r2SCAN+rVV10 gives the etch step (*Ge)2(*SiCl)GeCl → (*Ge)2GeCl2 + *Si (Cl moving from its neighbour; once the site has reacted with 1 Cl2) on clean, dimer-reconstructed Si0.5Ge0.5(100) with buckled dimers in a p(2×2) cell (1.22 nm² cell) (remark: its k-points omit Γ, so the gap may be too wide; one random arrangement of the alloy) a HOMO level of the slab before the etch step (E_vac = 0) of -5.67 eV and a slab LUMO energy vs. vacuum before the reaction step of -5.00 eV. r2SCAN+rVV10 gives the reaction O-SiH3* + AcOH → O-SiH2(OAc)* + H2 (co-reactant's ligand exchange; following O-H* + SiH3(NiPr2) → O-SiH3* + HNiPr2; the grafted Si is bonded to one O of the surface) on low-cristobalite SiO2(101) carrying 4.9 single (Q³) SiOH groups per 100 Å² (1.63 nm² cell) an E_HOMO (slab, vs. vacuum, before reaction) of -8.12 eV, an energy of the slab's lowest unoccupied state relative to the vacuum level before reaction of -1.52 eV and a change in outward electric dipole moment per cell on forming the activated complex from the unreacted surface of 0.10 e Å. r2SCAN+rVV10 gives the etch step (*Ge)(*GeH)2Ge(OH) + H2O(g) → (*Ge)(*GeH)Ge(OH)2 + *GeH2 (H2O breaking the Ge-Ge chain bond) on H-covered Ge(110) with one adatom bound to each topmost Ge (1.36 nm² cell) (remark: its k-points omit Γ, so the gap may be too wide) a HOMO level of the slab before the etch step (E_vac = 0) of -5.13 eV and a slab LUMO energy vs. vacuum before the reaction step of -3.00 eV. r2SCAN+rVV10 gives the etch step (*N)3SiF + HF(g) + NH3(g) → (*N)2SiF2 + *NH + NH3(g) (HF breaking the Si-N back bond, with NH3 as the proton's relay) on β-Si3N4(10-10) with 4.5 × 10¹⁴ NH2/cm² and 4.5 × 10¹⁴ NH/cm² (1.32 nm² cell) a HOMO level of the slab before the etch step (E_vac = 0) of -5.01 eV, a slab LUMO energy vs. vacuum before the reaction step of -0.74 eV, a highest occupied energy level of the slab relative to vacuum after the reaction step and removal of any gaseous product of -4.94 eV and an E_LUMO − E_vac of the slab (after the step, any gaseous product desorbed) of -0.76 eV. r2SCAN+rVV10 predicts that the etch step (*Si)(*SiH)2Si• + CCl4(g) → (*Si)(*SiH)2SiCl + CCl3(g) (the dangling bond taking Cl from CCl4) on H-covered Si(110) with one adatom bound to each topmost Si (1.25 nm² cell) (remark: its k-points omit Γ, so the gap may be too wide) has a HOMO level of the slab before the etch step (E_vac = 0) of -5.07 eV, a slab LUMO energy vs. vacuum before the reaction step of -3.87 eV, a highest occupied energy level of the slab relative to vacuum after the reaction step and removal of any gaseous product of -5.47 eV and an E_LUMO − E_vac of the slab (after the step, any gaseous product desorbed) of -3.39 eV.